Computed values

When cesium rubidium chromium bromide (CsRbCr2Br6) (space group Pc) is calculated with r2SCAN+rVV10, the net spin moment is 0.00 μB per atom.
We ran r²SCAN on BaSrTa2O6 (space group P4/mmm) and found that its net spin moment is 0.00 μB per atom.
We ran LDA on KRh2P2 (space group I4/mmm) and found that its net spin moment is 0.00 μB per atom.
When NbReGa8 (space group Pm-3m) is calculated with r²SCAN, the net spin moment is 0.00 μB per atom.
When the V-Co-Pt compound VCoPt (space group Imm2) is calculated with r²SCAN, the net spin moment is 0.00 μB per atom.
When barium hafnium oxide (Ba2Hf3O8) (space group P-4m2) is calculated with r2SCANh, the net spin moment is 0.00 μB per atom.
We ran HSE on MgBeO2 (space group Pna21) and found that its net spin moment is 0.00 μB per atom.
We ran r²SCAN on the La-Y-Al compound LaYAl2 (space group P21/m) and found that its net spin moment is 0.14 μB per atom.